DFT results

## AuZnAs (space group P-43m, No. 215)
r2SCAN results
mass density: 9.636 g cm⁻³
average distance from each atom to its closest neighbor: 2.645 Å
a-axis lattice constant: 6.149 Å

## WRuCo4 (space group F-43m)
PET-OMat-S (machine-learned potential) results
remark: without LO-TO splitting
top zone-centre optical mode: 403 1/cm

## C6H5I2N (space group P212121, No. 19), +2% equibiaxial strain in (010)
r2SCAN+D3(BJ) results
calculated minimum direct energy gap: 3.038 eV

## 2H-NbS2 (space group P63/mmc)
GFN1-xTB (tight binding) results
remark: doubtful: it relaxed to a cell whose proportions differ from the given one's by over 8%
average DOS within approximately ±0.2 eV of the Fermi level: 1.454 states/eV per atom
energy per atom referenced to the R3m structure: 8.65 meV per atom

## Ta6Mo (space group I4/mmm, No. 139), pressure: 3 GPa
revTPSS results
calculated band gap: 0.0 eV

## Zr2Ti2IrCu (space group P4/mmm, No. 123)
PBEsol results
ΔEf: -0.4 eV/atom

## Ag2Cu3 (space group R-3m, No. 166)
HSE06 results
remark: without LO-TO splitting
top zone-centre optical mode: 221 1/cm

## ScRhGe (space group P-62m, No. 189), uniaxial strain ε = -0.8% along [11-20]
r2SCAN+rVV10 results
calculated band gap: 0.0 eV

## TiZr3SSe7 (space group P3m1, No. 156), +3.6% equibiaxial strain in (0001), other strain components zero
r2SCAN+D3(BJ) results
average in-plane normal stress (+ tensile, − compressive): 4.567 GPa

## Co3Ni2GeSi4 (space group Amm2, No. 38)
PBEsol results
ΔEf: -0.4 eV/atom

## Bi2Te3-type diindium tritelluride, [1-100]–[11-20] shear strain: +2.25%
r2SCAN+D3(BJ) results
average DOS within approximately ±0.2 eV of the Fermi level: 0.229 states/eV per atom
strain energy: 1.166 meV per atom
shear stress τ: 0.545 GPa

## MgBePbGeAs4 (space group C2, No. 5)
PET-MAD-S 1.6+D3(BJ) (machine-learned potential) results
K0: 59 GPa

## AuAlSnSe4 (space group P1)
AM05 results
remark: doubtful: it includes the strain energy of another functional's geometry
ΔEf: -0.3 eV/atom

## SiC2N4 (space group Pn-3m, No. 224), +2.4% equibiaxial strain in (111)
GW (G₀W₀@HSE06) results
absorption edge at α = 10 μm⁻¹: 7.895 eV
spectral reflectance at 589 nm: 4.327 %
n(589 nm): 1.525
absorption index k at 589 nm: 0.000
n(193 nm): 1.764
absorption index k at 193 nm: 0.000

## Pd7Tl (space group Fm-3m, No. 225)
OFR2 results
average DOS within approximately ±0.2 eV of the Fermi level: 1.398 states/eV per atom

## MoTaS2Se2 (space group P-6m2, No. 187)
SCAN results
remark: doubtful: it includes the strain energy of another functional's geometry
ΔEf: -0.9 eV/atom

## MAX-phase Ti2GaN, uniaxial strain ε = +1.5% along [0001]
r2SCAN+D3(BJ) results
volume per atom: 13 Å3/atom

## Al3GaP4S12Se4 (space group P1, No. 1), +1% equibiaxial strain in (001)
mBEEF results
calculated band gap: 2.7 eV

## In4Bi (space group P-3m1, No. 164), [0001]–[11-20] shear strain: +2.4%
PBEsol+D3(BJ) results
average DOS within approximately ±0.2 eV of the Fermi level: 0.417 states/eV per atom
strain energy: 0.470 meV per atom
shear stress τ: 0.236 GPa

## Mg2Hg3S4Se (space group Imm2)
HSE06 results
volume per atom: 25 Å3/atom

## Ti4B3C (space group Pm-3m)
PBEsol results
average DOS within approximately ±0.2 eV of the Fermi level: 0.499 states/eV per atom
isotropic shear modulus μ (Hill approximation): 114.2 GPa
Hill-averaged Young's modulus: 288.3 GPa
elastic modulus C11: 465.2 GPa
elastic modulus C12: 70.88 GPa
elastic modulus C44: 77.89 GPa

## PtSn4S10 (space group P-3m1)
r2SCAN+rVV10 results
reciprocal of the direction-averaged inverse hole effective mass: 2.009 m₀

## La3NdTe4Cl4 (space group Pmm2, No. 25)
PBEsol results
magnetic moment per atom: 0.2 μB/atom

## vanadium monoxide (space group R-3m, No. 166), initial structure: C2/m
RPA@r2SCAN results
ΔEf: -1.8 eV/atom
observed: VO (face-centred cubic, Fm-3m): formation enthalpy -431.8 kJ/mol (298 K)